Calculated properties

With r2SCAN, we obtain for the (10-12) surface plane of BaCuP in P6_3/mmc (remark: on (10−12), C next to Ba, H to P) a DFT-r2SCAN energy of side-by-side CH4 dissociation products of 0.80 eV.
Calculations on BiRhTe in P2_13 with r²SCAN+rVV10 yield an E_surf of the energetically most favourable (001) termination of 0.856 J m⁻².
Calculations on T2-MgAl2C2 with r2SCAN yield a net magnetization of 0.00 μB per atom.
With HSE06, we obtain for Ga2TeSe2 in I41md a calculated smallest direct gap of 2.66 eV.
Calculations on Ni5Rh6 in P-1 with r2SCAN yield a maximum local magnetic moment of 0.99 μ_B, a net magnetization of 0.70 T, an abs(P(EF)) of 13 % and a lowest energy among non-FM spin configurations, referenced to FM of 19 meV per magnetic atom.
With r2SCAN, we obtain for LaNbN2 in R-3m a net magnetization of 0.00 μB per atom.
With r2SCAN, we obtain for the (11-26) surface plane of PrMg2Ni9 in R-3m an E_vac − EF of 3.90 eV.
Calculations on the (101) surface plane of CuBe2GaSe4 in I-4 with r²SCAN+rVV10 yield a surface energy per unit area of 0.89 J m⁻².
Calculations on Sr4Ir6O19 in I23 (element: O) with r2SCAN yield an average screening-induced shift of the oxygen 1s level of -0.06 eV.
Calculations on Rb2Zn3SiAs4 in C222 with r²SCAN+rVV10 yield a calculated smallest direct gap of 0.51 eV.
With r²SCAN+rVV10, we obtain for the (112) surface plane of MgSeO4 in Cmcm an E_vac − E_VBM of 8.11 eV.
With HSE06, we obtain for AlThSbO6 in P-31c a cell volume per atom of 12.5 Å^3/atom.
Calculations on Ag incorporated on the Zn sublattice in Zn2TeSe in P-4m2 with r²SCAN+rVV10, against HSE06's band edges yield an acceptor energy level EA measured from the top of the valence band of 0.22 eV and a deepest defect level measured from the nearest band edge of 0.22 eV.
With r2SCAN, we obtain for the (21-30) surface plane of Zr4Al3 in P6/mmm a surface energy per unit area of 2.03 J m⁻².
Calculations on the (001) surface plane of Zr3SnO8 in P1 with r2SCAN yield a surface energy per unit area of 1.37 J m⁻².
Calculations on Y16PdAl15O48 in P-1 with r²SCAN0 yield a calculated band-gap energy of 3.50 eV.